{"formula": "the reaction CH3CH2OH* → CH3CHOH* + H* on Ru(0001) precovered with 5.9 CH3 per nm²", "case": "1.02 nm² cell", "xc": "rev-vdW-DF2", "remark": "this method missed its lab check on clean surfaces' barriers; it binds differently on the clean surface", "energy of the transition state less that on the clean surface, both relative to the gas [eV]": 0.54}